[DFT-r2SCAN] PdNiSb (No. 216), Pb-on-Sb substitution, 1 in 8: ΔE_sub = 0.74 eV
[DFT-HSE06] MgGa2S2Se2 (No. 1): unit cell dimension a = 5.645 Å, unit-cell edge length b = 5.677 Å, lattice parameter c = 6.556 Å, calculated density = 3.794 g/cm³, mean nearest-neighbour distance = 2.351 Å, average bond length from Ga to its 4 closest atoms = 2.354 Å
[DFT-HSE06] Sr2ZnO2I2 (No. 12): theoretical largest eigenvalue gap in the neighborhood of the Fermi level = 4.262 eV, theoretical energy gap between occupied and unoccupied states = 4.262 eV
[DFT-r2SCAN] SrLa3Au4 (No. 123), neutral missing La atom (site 3 of 3), 32-atom cell, from the pure elements: formation energy E_f = 1.77 eV
[PET-MAD-S 1.6 (machine-learned potential)] PbCd3Se4 (No. 8): formation enthalpy = -0.67 eV atom⁻¹
[DFT-PBEsol] MnAu2Al (P63/mmc), neutral Al vacancy, 32-atom cell, from the pure elements (remark: doubtful): formation energy E_f = 1.76 eV
[DFT-PBEsol] tungsten monohydride (No. 164), Mo-on-W substitution, 1 in 18: ΔE_sub = -0.34 eV
[HSE12s] Nb3Rh7 (No. 12), (100) surface, 6.9 Å film (remark: doubtful: it includes the strain energy of another functional's geometry): γ_surf = 2.57 J/m²
[r2SCAN+D3(BJ)] Hf5ZrS2Se10 (No. 1): hole effective mass (harmonic mean over directions) = 0.598 m_0, energy of mixing ΔE_mix (reference states: Zr3SSe5 and Hf3SSe5, both in space group P31m) = 0.327 meV atom⁻¹
[SCAN] kyanite (Al2SiO5), Mg-on-Al substitution (site 2 of 4), 1 in 8: total spin moment per cell = 1 μ_B, highest spin magnetic moment among all atomic sites = 0.120 μ_B
[DFT-r2SCAN] Ti2MnRh2AuGa2 (No. 115): unit cell dimension a = 4.216 Å, lattice parameter c = 6.384 Å, calculated density = 10.14 g/cm³, mean nearest-neighbour distance = 2.606 Å, average bond length from Ga to its 13 closest atoms = 2.773 Å
[vdW-DF] ScCuGe (No. 189) (remark: doubtful: it includes the strain energy of another functional's geometry): formation enthalpy = -0.56 eV atom⁻¹